At the r²SCAN+rVV10 level, tricarbonyl(trimethylenemethane)ruthenium adsorbed on a full inhibitor layer of butylphosphonic acid (bound by BuPO3H2 → PC4H10O3* + H*; 2.8 per nm²), less one molecule per cell, on wurtzite CoO(0001) with 5.7 bridging OH per nm² (a model of cobalt's native oxide) (1.40 nm² cell) (remark: not checked against measurements) shows a molecular adsorption energy (negative if bound) of -0.97 eV. According to transition-state theory on ωB97M-V//r²SCAN+rVV10, the reaction HfCl4 → HfCl3* + Cl* at a full inhibitor layer of benzotriazole (bound by benzotriazole + OH* → C6H4N3* + H2O; 4.2 per nm²), less one molecule per cell, on amorphous HfO$_2$ with 6.7 OH/nm² (surface cell area 1.19 nm², p = 10 Pa) (remark: not checked against measurements; from a constrained structure, not a true saddle; one patch of a glass that a learned potential made; other bonds change too; the product can fall back, so it assumes a further step that takes 1 s; the top may be a constrained point on the way into the layer; with estimated vibrations) has a log10 of the net rate per site in s⁻¹, ignoring competing reactions (150 °C) of 3.0, a log10 of the net rate per site in s⁻¹, ignoring competing reactions (250 °C) of 1.1 and a log10 of the net rate per site in s⁻¹, ignoring competing reactions (350 °C) of -1.2. At the transition-state theory on rev-vdW-DF2//r²SCAN+rVV10 level, the reaction [C2H5O]* + Hf(NMe2)4 → NMe2* + [C2H5O]Hf(NMe2)3 (Hf(NMe2)4 = tetrakis(dimethylamido)hafnium) at a full inhibitor layer of ethanol (bound by EtOH → C2H5O* + H*; 5.1 per nm²), less one molecule per cell, on bare TiSi$_2$ (C54) (001) (surface cell area 1.57 nm², p = 10 Pa) (remark: not checked against measurements; a lower path may exist; from a constrained structure, not a true saddle; other bonds change too; the slab has a lower form; with estimated vibrations) shows a log10 of the net rate per site in s⁻¹, ignoring competing reactions (150 °C) of -21.8, a log10 of the net rate per site in s⁻¹, ignoring competing reactions (250 °C) of -19.0 and a log10 of the net rate per site in s⁻¹, ignoring competing reactions (350 °C) of -17.1. According to r²SCAN+rVV10, the reaction Ru(EtCp)(NC4H4) → Ru(EtCp)* + NC4H4* (Ru(EtCp)(NC4H4) = (ethylcyclopentadienyl)(pyrrolyl)ruthenium) at a full inhibitor layer of butanethiol (bound by BuSH → C4H9S* + ½ H2; 5.6 per nm²) on bare TiN(100) (1.78 nm² cell) (remark: not checked against measurements; from a constrained structure, not a true saddle; its electronic state is in doubt; the inhibitors move aside, over an unknown barrier; the reference layer relaxed to a lower form) has an activation barrier (from the adsorbed state) of 7.00 eV. According to transition-state theory on optB88-vdW//r²SCAN+rVV10, the reaction O-H* + Mo(C6H6)2 → O-Mo(C6H6)(C6H6·H)* on amorphous TiO$_2$ with 4.1 OH/nm² (surface cell area 1.46 nm², p = 10 Pa) (remark: r2SCAN+rVV10 missed its lab check on sticking probabilities; a lower path may exist; a structure isn't fully relaxed; an electron probably moves on adsorption; one patch of a glass that a learned potential made; the adsorbed molecule is an ion; the path was followed in a higher electronic state; the product can fall back, so it assumes a further step that takes 1 s; with estimated vibrations) has a log10 of the net rate per site in s⁻¹, ignoring competing reactions (150 °C) of -5.5, a log10 of the net rate per site in s⁻¹, ignoring competing reactions (250 °C) of -2.3, a log10 of the net rate per site in s⁻¹, ignoring competing reactions (350 °C) of -2.8 and a log10 of the net rate per site in s⁻¹, ignoring competing reactions (450 °C) of -4.1. According to transition-state theory on optB88-vdW//r²SCAN+rVV10, the reaction [C2H3O2]* + HfCp2Me2 → Me* + [C2H3O2]Hf(C5H5)2Me* (HfCp2Me2 = bis(cyclopentadienyl)dimethylhafnium) at a full inhibitor layer of acetic acid (bound by AcOH → C2H3O2* + ½ H2; 7.6 per nm²), less one molecule per cell, on bare Ru(0001) surface (surface cell area 1.57 nm², p = 10 Pa) (remark: not checked against measurements; a product has no bond to the surface, and might desorb; an unconfirmed saddle; with estimated vibrations) has a log10 of the net rate per site in s⁻¹, ignoring competing reactions (150 °C) of -18.7, a log10 of the net rate per site in s⁻¹, ignoring competing reactions (250 °C) of -15.8 and a log10 of the net rate per site in s⁻¹, ignoring competing reactions (350 °C) of -13.8. At the transition-state theory on r²SCAN+rVV10 level, the reaction O-H* + MoO2Cl2 → O-MoO2Cl* + HCl at a full inhibitor layer of butylsilane (bound by SiH3(nBu) + H* → SiC4H11* + H2; 2.7 per nm²) on amorphous Al2O3 with 7.2 OH per nm² (1.11 nm² cell, gas at 10 Pa) (remark: not checked against measurements; one patch of a glass that a learned potential made; the slab has a lower form; with estimated vibrations) shows a Arrhenius activation energy of the reaction from the adsorbed state (400 °C) of 0.37 eV, a log10 of the prefactor of the reaction from the adsorbed state in s⁻¹ (400 °C) of 13.2, a log10 of the rate constant of the reaction from the adsorbed state in s⁻¹ (400 °C) of 10.5, a log10 of the reverse rate constant in s⁻¹ (400 °C) of 10.3, a Arrhenius activation energy of desorption of the gaseous product (400 °C) of 0.45 eV and a log10 of the prefactor of desorption of the gaseous product in s⁻¹ (400 °C) of 16.0. According to transition-state theory on r²SCAN+rVV10, the reaction C4H7O* + H2 → butanal + H* at a full inhibitor layer of butanal (bound by butanal → C4H7O* + ½ H2; 6.1 per nm²) on bare Co(0001) (1.47 nm² cell, gas at 10 Pa) (remark: this method missed its lab check on layers' densities and losses; a higher saddle may lie on the way; an upper limit; the reference surface relaxed to a lower form; the surface rearranged as it relaxed) has a log10 of the reaction probability per collision (250 °C) of -7.5. According to r²SCAN+rVV10, MoCl5 adsorbed on a full inhibitor layer of aniline (bound by aniline → C6H6N* + ½ H2; 3.7 per nm²), less one molecule per cell, on bare Cu(110) surface (surface cell area 1.08 nm²) has a shortest distance from the molecule's Cl to the surface's Cu of 2.21 Å, a shortest distance from the molecule's Mo to an inhibitor's N of 1.98 Å, a height of the precursor's Mo above the undisturbed layer's top heavy atom of -1.7 Å and a net Bader charge of the adsorbed molecule of -1.09 e. According to transition-state theory on r²SCAN+rVV10, the reaction Ru(chd)(CO)2* + H2 → Ru(chd)(CO)2(H2) (which leaves the surface) on hydroxylated monoclinic ZrO2(-111), with 4.5 bridging OH per nm², carrying the product of Ru(chd)(CO)3 → Ru(chd)(CO)2* + CO (surface cell area 1.33 nm², p = 10 Pa) (remark: not checked against measurements) has a log10 of the rate constant of desorption of the gaseous product in s⁻¹ (250 °C) of 11.8 and a log10 of the reaction probability per collision (250 °C) of -7.9. According to transition-state theory on ωB97M-V//r²SCAN+rVV10, Si(NCO)4 adsorbed on amorphous Si3N4 with 4.3 NH2 and 4.3 NH per nm² (1.16 nm² cell, gas at 10 Pa) (remark: not checked against measurements; one patch of a glass that a learned potential made; the slab has a lower form) has a log10 of the equilibrium fractional coverage by the intact molecule, ignoring reactions (250 °C) of -5.9. According to transition-state theory on optB88-vdW//r²SCAN+rVV10, the reaction O-H* + Ru(EtCp)2 → O-Ru(EtCp)* + EtCpH (Ru(EtCp)2 = bis(ethylcyclopentadienyl)ruthenium) at a full inhibitor layer of aniline (bound by aniline + OH* → C6H6N* + H2O; 4.3 per nm²), less one molecule per cell, on amorphous InGaZnO$_4$ with 6.9 OH/nm² (surface cell area 1.16 nm², p = 10 Pa) (remark: not checked against measurements; a spectator ligand has slipped on or left its metal; an upper limit; assumes that the by-product leaves freely; crowded by its periodic images; from a constrained structure, not a true saddle; one patch of a glass that a learned potential made; the final products' energy is unknown; the slab has a lower form; with estimated vibrations) has a log10 of the net rate per site in s⁻¹, ignoring competing reactions (150 °C) of -26.9, a log10 of the net rate per site in s⁻¹, ignoring competing reactions (250 °C) of -22.0 and a log10 of the net rate per site in s⁻¹, ignoring competing reactions (350 °C) of -18.8. At the transition-state theory on optB88-vdW//r²SCAN+rVV10 level, the reaction Hf(NMe2)4 → C8H23HfN4* + H* (by C-H scission, on the surface's metal atoms; Hf(NMe2)4 = tetrakis(dimethylamido)hafnium) at a full inhibitor layer of bis(dimethylamino)dimethylsilane (bound by SiMe2(NMe2)2 → SiC4H12N* + C2H6N*; 1.3 per nm²), less one molecule per cell, on bare c-TaN(100) (distorted) (surface cell area 1.54 nm², p = 10 Pa) (remark: not checked against measurements; its electronic state is in doubt; the ideal slab's distortion is peculiar to this cell; with estimated vibrations) shows a Arrhenius activation energy of the reaction from the adsorbed state (250 °C) of 0.28 eV, a log10 of the rate constant of the reaction from the adsorbed state in s⁻¹ (250 °C) of 10.4, a log10 of the reverse rate constant in s⁻¹ (250 °C) of 6.2 and a log10 of the reaction probability per collision (250 °C) of 0.0. According to transition-state theory on rev-vdW-DF2//r²SCAN+rVV10, the reaction [C4H9S]* + WF6 → F* + [C4H9S]WF5* at a full inhibitor layer of butanethiol (bound by BuSH → C4H9S* + ½ H2; 6.1 per nm²), less one molecule per cell, on bare W(110) (1.48 nm² cell, gas at 10 Pa) (remark: not checked against measurements; from a constrained structure, not a true saddle; the reference layer relaxed to a lower form; with estimated vibrations) has a log10 of the rate constant of the reaction from the adsorbed state in s⁻¹ (400 °C) of 7.7. According to transition-state theory on HSE06-D3(BJ)//r²SCAN+rVV10, the reaction MoO(OH)(acac)2* + H2 → MoHO(OH)(acac)* + Hacac on AlN(0001), with NH2 on three in four of the top Al atoms and NH3 on the rest, carrying the product of N-H* + MoO2(acac)2 → N-MoO(OH)(acac)2* (1.00 nm² cell, gas at 10 Pa) (remark: not checked against measurements; an unconfirmed saddle; the polar slab has an unscreened field; the precursor's own reaction is doubtful; the saddle covers only part of the step; with estimated vibrations) has a log10 of the reverse rate constant in s⁻¹ (250 °C) of 3.9 and a log10 of the reaction probability per collision (250 °C) of -10.0. According to r²SCAN+rVV10, the reaction O-H* + ZrCp(NMe2)3 → O-Zr(C5H5)(NMe2)2* + HNMe2 (ZrCp(NMe2)3 = (cyclopentadienyl)tris(dimethylamido)zirconium) at a full inhibitor layer of (dimethylamino)trimethylsilane (bound by SiMe3(NMe2) + H* → SiC3H9* + C2H7N; 2.8 per nm²) on amorphous SiO$_2$ with 4.1 OH/nm² (surface cell area 1.45 nm²) (remark: an unconfirmed saddle; one patch of a glass that a learned potential made; the slab has a lower form) has a Bader charge of the reacting O atom at the transition state of -1.54 e and a Bader charge of the reacting Zr atom at the transition state of 2.29 e. At the r²SCAN+rVV10 level, the reaction Ge-H* + RuO4 → Ge-(RuO4·H)* on germanium (100) surface, 2×1 dimer reconstruction, with one hydrogen atom on each dimer atom (surface cell area 1.28 nm²) shows a H-O distance at the transition state (a bond that the reaction forms) of 1.73 Å, a O-Ge distance at the transition state (a bond that the reaction forms) of 2.56 Å, a Ge-H distance at the transition state (a bond that the reaction breaks) of 1.59 Å, a lower bound on the transition state's imaginary frequency of 252 cm-1 and a zero-point correction to the transition-state energy (relative to the separated reactants) of -0.04 eV. According to ωB97M-V//r²SCAN+rVV10, Mo(CO)6 adsorbed on Si0.5Ge0.5(100), with OH on each dimer's Si and H on its Ge, on alternate sides of the row (1.22 nm² cell) (remark: not checked against measurements; one random arrangement of the alloy) has a molecular adsorption energy (negative if bound) of -0.68 eV. At the r²SCAN+rVV10 level, an inhibitor layer of butanethiol (bound by BuSH + OH* → C4H9S* + H2O) on GaN(0001), with OH on three in four of the top Ga atoms and H2O on the rest (1.05 nm² cell) (remark: this method missed its lab check on layers' densities and losses; the slab has a lower form; this layer may not form) shows a reaction energy per added molecule (from 0 to 1 per nm²) of -0.27 eV. According to transition-state theory on rev-vdW-DF2//r²SCAN+rVV10, the reaction Hf(NMe2)4 → C8H23HfN4* + H* (by C-H scission, on the surface's metal atoms; Hf(NMe2)4 = tetrakis(dimethylamido)hafnium) at a full inhibitor layer of butanethiol (bound by BuSH → C4H9S* + ½ H2; 5.0 per nm²), less one molecule per cell, on molybdenum (110) surface with an ordered (2×1) oxygen adlayer in three-fold hollows at half-monolayer coverage (surface cell area 1.82 nm², p = 10 Pa) (remark: not checked against measurements; an unconfirmed saddle; the inhibitors move aside, over an unknown barrier; the reference layer relaxed to a lower form; with estimated vibrations) has a Arrhenius activation energy of the reaction from the adsorbed state (250 °C) of 1.68 eV, a log10 of the rate constant of the reaction from the adsorbed state in s⁻¹ (250 °C) of -8.4 and a log10 of the reaction probability per collision (250 °C) of -22.7. According to r²SCAN+rVV10, the reaction MoCl5 → MoCl4* + Cl* at a full inhibitor layer of butanethiol (bound by BuSH → C4H9S* + ½ H2; 7.0 per nm²), less one molecule per cell, on bare Rh(111) surface (surface cell area 0.99 nm²) (remark: an inhibitor lifts off the surface, over an unknown barrier; includes a rearrangement of the surface; r2SCAN+rVV10's magnetism here may be an artefact; the inhibitors move aside, over an unknown barrier; the reference layer relaxed to a lower form) has a Bader charge of the reacting Mo atom at the transition state of 1.59 e and a Bader charge of the reacting Cl atom at the transition state of -0.41 e.